Simulation summary

When HfI3 in P6_3/mcm, No. 193 is calculated with rev-vdW-DF2 (remark: has imaginary modes), the energy of a Cmcm structure above this one is 0.001 eV/atom.